| Crystal | Symmetry | System | Method | Remark | Λ$_{ph}$ at 50% cumulative κ$_{ph}$ [nm] |
|---|---|---|---|---|---|
| ZnInGaO4 | R3m | Er on Ga's site, ordered model, neutral, 1e20 defects/cm³, 300 K, relaxation-time approximation | r²SCAN + T-matrix and Boltzmann transport | this method missed its lab check; the real, disordered material conducts heat much less well | 200 |